Computed values

Q: What does r2SCAN, with independent particles give for intermetallic Mn2Ga3 [I4/mmm, No. 139]?
A: The k (film, λ = 193 nm) is 2.43 and the n_film(193 nm) is 1.20.

Q: What does r2SCAN with the gap of HSE06, with independent particles give for BaSrMgWO6 [F-43m, No. 216]?
A: The k (film, λ = 193 nm) is 1.20 and the n_film(193 nm) is 1.75.

Q: What does r2SCAN, with independent particles give for aluminum vanadium oxide (AlV2O4) [Fd-3m, No. 227]?
A: The k (film, λ = 193 nm) is 0.30 and the n_film(193 nm) is 2.62.

Q: What does r2SCAN, with independent particles give for lanthanum mercury oxide (La3HgO) [Pm-3m, No. 221]?
A: The k (film, λ = 193 nm) is 1.43, the n_film(193 nm) is 0.99 and the thickness for OD 3 at 193 nm is 79 nm.

Task: estimate the r2SCAN, with independent particles result for Ni2Pd3 [C2/c].
Answer: k (film, λ = 193 nm) 1.61 and n_film(193 nm) 0.96

Q: What does r2SCAN, with independent particles give for intermetallic Ti6Zn5In [Immm, No. 71]?
A: The k (film, λ = 193 nm) is 2.71 and the n_film(193 nm) is 1.60.

Task: estimate the r2SCAN, with independent particles result for rhodium titanium sulfide (RhTi3S6) [R-3, No. 148].
Answer: k (film, λ = 193 nm) 1.78 and n_film(193 nm) 1.60

Task: estimate the r2SCAN, with independent particles result for tantalum vanadium silicide (Ta2V3Si) [P63/mmc, No. 194].
Answer: k (film, λ = 193 nm) 2.52 and n_film(193 nm) 1.46